r2SCAN meta-GGA run on V_O + 1H defect complex in a-InGaZnO4 (270 K/ps quench), site mean, EF set to the CBM, μ values = ½E(O2) and ½E(H2) (remark: a learned potential made the glass; not checked against measurements; some of its traps are shallow in r2SCAN, and may ionise in a larger cell) finished: formation energy (charge -1) = 4.64 eV
rev-vdW-DF2 run on c-CH2CHCHCHCHCH/Ru(0001) (remark: this method missed its lab check) finished: formation energy (against CH4(g) and H2(g)) = 3.92 eV
HISS run on O at an interstitial site in a-In2O3, at a site where it rests at charge 0 as a peroxide ion, with O bonded to In at 2.16 Å, In at 2.22 Å, and O bonded to In at 2.11 Å, In at 2.33 Å, In at 2.53 Å, Fermi level at the conduction band minimum, against ½O2 (remark: a learned potential made the glass; not checked against measurements, and a related check on crystals missed; a single hole may be bound too weakly; one site in one model) finished: formation energy (charge -1) = 0.59 eV
rev-vdW-DF2 run on Mo(CH2CHCH2)(CH2CHCH) on Mo(110) (remark: this method missed its lab check; some starts fell apart, so it may be short-lived) finished: formation energy (against Mo(s), CH4(g) and H2(g)) = 3.84 eV
HSE06 (relaxed in HSE06) run on a-In-Ga-O (In:Ga = 3:1) containing an O_i defect, at a site where it rests at charge 0 as a peroxide ion, with O bonded to In at 2.16 Å, In at 2.25 Å, In at 2.45 Å, and O bonded to Ga at 2.01 Å, In at 2.10 Å, Fermi level at the conduction band minimum, against ½O2 (remark: a learned potential made the glass; not checked against measurements, and a related check on crystals missed; one site in one model) finished: formation energy (charge 0) = 0.73 eV, formation energy (charge -2) = -0.38 eV
r2SCAN meta-GGA run on substitutional nitrogen impurity (N_O) in an amorphous oxide of In and Zn in the atomic ratio 1:2, O site originally coordinated by Zn (1.96 Å) and three In (2.22, 2.23, 2.26 Å), EF at the CBM, referenced to ½N2 and ½O2 (remark: a learned potential made the glass; not checked against measurements, and a related check on crystals missed; one site in one model) finished: formation energy (charge +1) = 5.55 eV, formation energy (charge -1) = 4.20 eV
r2SCAN meta-GGA run on interstitial H near the interface of amorphous HfO2 on amorphous SiO2, 2.5 Å into the amorphous SiO2 from interface 2, bonded to 1 O at charge +1, bonded to 1 Si at charge -1, Fermi level at the VBM of amorphous HfO2, against H2 molecules (remark: one site in one model; includes a wider rearrangement of the stack; the H stays a proton, with its electrons on the stack's own atoms; not checked against measurements) finished: formation energy (charge 0) = 1.64 eV
r²SCAN+rVV10//rev-vdW-DF2 run on TiCp adsorbed on Si/Ti-terminated C54-TiSi2(131) (axes a < b < c) (remark: the same calculation in rev-vdW-DF2 missed its lab check) finished: formation energy (against Ti(s), CH4(g) and H2(g)) = 3.88 eV